Compound & Case & Theory & Shortest bond length from Mn to F [Å] & Longest bond length from Mn to F [Å] & Shortest bond length from Mn to water [Å] & Longest bond length from Mn to water [Å] \\
\hline
neutral complex [MnF3(H2O)3] in water & oct., mult. = 5 & B3LYP-D4/C-PCM with no outer waters & 1.825 & 1.838 & 2.062 & 2.286 \\